transition-state theory on HSE06-D3(BJ)//r²SCAN+rVV10 gives the reaction N-H* + SiH(NMe2)3 → N-SiH(NMe2)2* + HNMe2 (first ligand exchange) on α-cristobalite SiO2(101) with 4.9 NH2 per nm² (1.63 nm² cell) (remark: r2SCAN+rVV10 missed its lab check on barriers; the surface is metastable, as it has a lower form) a common logarithm of the rate coefficient in s⁻¹ for reaction from the adsorbed state at T = 100 °C of -8.5, a common logarithm of the rate coefficient in s⁻¹ for reaction from the adsorbed state at T = 200 °C of -4.2, a common logarithm of the rate coefficient in s⁻¹ for reaction from the adsorbed state at T = 300 °C of -1.4 and a common logarithm of the rate coefficient in s⁻¹ for reaction from the adsorbed state at T = 400 °C of 0.5.

transition-state theory on rev-vdW-DF2//r²SCAN+rVV10 predicts that the reaction Ge-H* + MgCp2 → Ge-Mg(C5H5)* + CpH (ligand exchange on a hydrogen-ended surface) on Ge(100)-(2×1), with one H on each dimer atom (1.28 nm² cell) (remark: not checked against measurements) has a log10 of the rate coefficient in s⁻¹ for crossing the barrier out of the adsorbed state at 100 °C of 0.9, a log10 of the rate coefficient in s⁻¹ for crossing the barrier out of the adsorbed state at 200 °C of 3.5, a log10 of the rate coefficient in s⁻¹ for crossing the barrier out of the adsorbed state at 300 °C of 5.1 and a log10 of the rate coefficient in s⁻¹ for crossing the barrier out of the adsorbed state at 400 °C of 6.3.

transition-state theory on rev-vdW-DF2//r²SCAN+rVV10 predicts that the etch step (*N)Si(OH)3 + H2O(g) + H2O(g) → *NH + H2O(g) + Si(OH)4(g) (H2O breaking the last Si-N back bond, with a second H2O as the proton's relay; once the site has reacted with 2 H2O; the site also has a dative bond to *NH2) on β-Si3N4(10-10) with 4.5 × 10¹⁴ NH2/cm² and 4.5 × 10¹⁴ NH/cm² (computational cell spanning 1.32 nm² in the surface plane) (remark: r2SCAN+rVV10 missed its lab check on barriers; a barrierless path may exist; a higher saddle may lie on the way; a lower path may exist) has a common logarithm of the rate coefficient in s⁻¹ for crossing the barrier from the adsorbed state at 25 °C of -4.1, a common logarithm of the rate coefficient in s⁻¹ for crossing the barrier from the adsorbed state at 250 °C of 3.0 and a common logarithm of the rate coefficient in s⁻¹ for crossing the barrier from the adsorbed state at 600 °C of 6.7.

transition-state theory on HSE06-D3(BJ)//r²SCAN+rVV10 with a ωB97M-V cluster correction predicts that the etch step (*Ge)SiCl3 + Cl(g) → *Ge• + SiCl4(g) (Cl• breaking the last Si-Ge back bond, from the Si side; once the site has reacted with 2 Cl2) on Si0.5Ge0.5(100) 2×1 with a single Cl bonded to each dimer atom (at a site where one Si atom starts bonded to Cl at 2.07, Cl at 2.07, Cl at 2.09, Cl at 2.68, Ge at 2.55 Å, 1.22 nm² cell) (remark: r2SCAN+rVV10 missed its lab check on barriers; includes the strain of a crowded layer; one random arrangement of the alloy; semilocal DFT tends to lower or remove radicals' barriers) has a log10 of the unimolecular rate constant in s⁻¹ at 25 °C, adsorbed state to transition state of 0.2, a log10 of the unimolecular rate constant in s⁻¹ at 250 °C, adsorbed state to transition state of 5.5 and a log10 of the unimolecular rate constant in s⁻¹ at 600 °C, adsorbed state to transition state of 8.3.